| crystal | symmetry | method | result |
|---|---|---|---|
| MgRe4Si2 | P42/mnm | GGA-PBEsol | density 12.81 g cm⁻³; density of states at the Fermi energy 0.28 per eV per atom |
| Ag2MnGeS4 | I-4 | r²SCAN | density 4.43 g cm⁻³; E_hull (compound itself excluded from the hull) -8 meV per atom; cohesive energy (E_coh) 3.60 eV/atom |